First-principles data

Q: What does DFT-r2SCAN give for a neutral Zn interstitial in SrZnO2 in P3121 (36-atom cell, from the pure elements)?
A: The formation enthalpy is 2.46 eV.

Task: estimate the DFT-HSE06 result for Al11Co in P-3m1, No. 164 (remark: doubtful: the cell isn't fully relaxed).
Answer: mean density of states in a window of roughly ±0.4 eV centred on EF 0.342 states/eV per atom, spin polarisation in the vicinity of the Fermi level 2.68 % and largest on-site spin moment 1.817 μB

Task: estimate the optPBE-vdW result for the (110) face of ZnAu2Sc in Fm-3m, No. 225 (6.9 Å thin film).
Answer: mean density of states in a window of roughly ±0.2 eV centred on EF 0.533 states/eV per atom

Q: What does DFT-HSE06 give for Zr2CoPt in Pmc21?
A: The average volume per atom is 17.5 Å3/atom.

Task: estimate the PET-OMat-S (machine-learned potential) result for Ir3Fe3Ni in Cmcm (remark: not the ground state).
Answer: bulk elastic modulus 145 GPa

Q: What does MS-B86bl give for neutral Ge on the Sn site in ordered Sn0.125Ge0.75Si0.125 in R3, No. 146 (32-atom supercell, elemental reference states) (remark: doubtful: it includes the strain energy of another functional's geometry)?
A: The formation enthalpy is -0.07 eV.

Q: What does rVV10 give for Sn3HfS4Se4 in Cm, No. 8?
A: The minimum optical phonon frequency ω_min at the Γ point (imaginary modes negative) is 50.69 1/cm.

Task: estimate the DFT-r2SCAN result for the (100) face of Ru5Nb2Ta in Pbam, No. 55 (13.5 Å thin film).
Answer: average nearest-neighbor distance ⟨dNN⟩ 2.574 angstrom, film thickness measured between the outermost atomic centers 12.41 angstrom and minimum interatomic distance 2.414 angstrom

Task: estimate the DFT-HSE06 result for AgInBaSSe2 in Cmcm, No. 63.
Answer: directionally averaged hole effective mass (harmonic mean) 0.760 m_0

Q: What does HLE17 give for arsenic in Imma, No. 74?
A: The mean density of states in a window of roughly ±0.4 eV centred on EF is 0.090 states/eV per atom.

Q: What does rVV10 give for a freestanding sheet of Ta2NiF12 in P-1, No. 2 (1 layer thick)?
A: The largest on-site spin moment is 1.719 μB.

Task: estimate the DFT-PBEsol result for Fe2YGe2 in I4/mmm, No. 139.
Answer: mean density of states in a window of roughly ±0.2 eV centred on EF 0.968 states/eV per atom, spin polarisation in the vicinity of the Fermi level -50.04 % and largest on-site spin moment 0.589 μB

Q: What does DFT-r2SCAN give for Ir2VTe4Se2 in Cm, No. 8?
A: The formation energy is -0.40 eV/atom.

Q: What does vdW-DF2 give for a sheet of V2S in P4/nmm (1 layer)?
A: The electron work function is 4.61 eV.

Task: estimate the DFT-HSE06 result for BaSr2Mg2As4 in C2/m (remark: doubtful: it includes the strain energy of another functional's geometry).
Answer: excess enthalpy over a mechanical mixture of C2/m Ba3Mg2As4 and C2/m Sr3Mg2As4 20.90 meV per atom

Q: What does PBEsol+DMFT give for NiIrScY in F-43m, No. 216?
A: The largest long-lived d-shell local moment in the paramagnetic state is 0.100 μB, the largest instantaneous d-shell magnetic moment is 0.994 μB and the quasiparticle mass renormalization is 1.163.

Q: What does DFT-r2SCAN give for a neutral vacancy on the Cl sublattice in cubic perovskite thallium manganese chloride in Pm-3m, No. 221 (periodic cell with 30 atoms)?
A: The mean outward displacement of first-shell atoms from the defect site is -0.055 angstrom and the largest displacement magnitude among host-lattice atoms is 0.089 angstrom.

Task: estimate the rVV10 result for an O-for-S substitution (site 1 of 2) in arsenic monosulfide in P212121, No. 19 (substitution level 1/16).
Answer: energy of substitution -1.28 eV

Q: What does DFT-r2SCAN give for the (110) surface of NbRu5Si4 in P4/mmm (8.2 Å film)?
A: The mean density of states in a window of roughly ±0.2 eV centred on EF is 0.448 states/eV per atom.

Task: estimate the DFT-r2SCAN result for the (100) face of Mo2Nb6Ta in C2/m, No. 12 (9.7 Å thin film).
Answer: electron work function 3.77 eV

Q: What does r²SCAN+rVV10 give for Zn8Pd4La in C2/m, No. 12?
A: The mean density of states in a window of roughly ±0.4 eV centred on EF is 0.439 states/eV per atom.

Task: estimate the PET-OMat-S (machine-learned potential) result for a neutral vacancy on the As sublattice (next to 4 Al) in ordered Ga0.25Al0.75As0.5P0.5 in Pm, No. 6 (32-atom supercell, elemental reference states).
Answer: formation enthalpy 3.59 eV

Q: What does DFT (LDA) give for a Sb-for-Te substitution in silver bismuth telluride in R-3m, No. 166 (substitution level 1/14)?
A: The mean density of states in a window of roughly ±0.4 eV centred on EF is 0.320 states/eV per atom.

Task: estimate the DFT-r2SCAN result for the (100) surface of TaCoNi in I4mm (6.2 Å film).
Answer: mean density of states in a window of roughly ±0.2 eV centred on EF 0.660 states/eV per atom, spin polarisation in the vicinity of the Fermi level 24.56 % and largest on-site spin moment 1.413 μB

Q: What does HSE06+D3(BJ) give for TiCl3 in C2/c?
A: The net magnetization is 0.25 μB/atom.

Q: What does DFT-HSE06 give for Al3Ga3P5As in P2, No. 3?
A: The theoretical max. energy gap near EF is 2.153 eV and the theoretical highest occupied to lowest unoccupied eigenvalue gap is 2.153 eV.

Task: estimate the DFT-PBEsol result for a slab model of the (001) surface of W6V5Ta (slab thickness ca. 13 Å, Miller indices {110} referred to the underlying cubic lattice).
Answer: cell length a 4.356 angstrom, b-axis lattice constant 6.161 angstrom, average nearest-neighbor distance ⟨dNN⟩ 2.615 angstrom and vertical height h between the lowest and highest atoms 10.87 angstrom

Q: What does MS0 give for Pb substituting for Al (site 3 of 4) in GaAl2N2P in P3m1 (1 in 16) (remark: doubtful: it includes the strain energy of another functional's geometry)?
A: The energy of substitution is 3.95 eV.

Q: What does rev-vdW-DF2 give for a freestanding sheet of NbS2H in R3m, No. 160 (2L) (remark: doubtful)?
A: The electron affinity χ is 4.54 eV.

Q: What does vdW-DF-cx give for a neutral O interstitial in CdSn3Zn2O6 in Cm (24-atom cell, from the pure elements) (remark: doubtful: it includes the strain energy of another functional's geometry)?
A: The formation enthalpy is -0.72 eV.

Task: estimate the optPBE-vdW result for a Sb-for-Si substitution (site 1 of 3) in ordered Ge0.75Si0.25 in P3, No. 143 (dopant: Sb, 5.56%).
Answer: theoretical highest occupied to lowest unoccupied eigenvalue gap 0.000 eV

Task: estimate the PBEsol+SOC result for a Ga-for-Si substitution in Al3Co3Si in R-3m, No. 166 (substitution level 1/4).
Answer: mean density of states in a window of roughly ±0.4 eV centred on EF 0.554 states/eV per atom, largest on-site spin moment 0.323 μB and largest magnitude of the atomic orbital moment μL 0.009 μB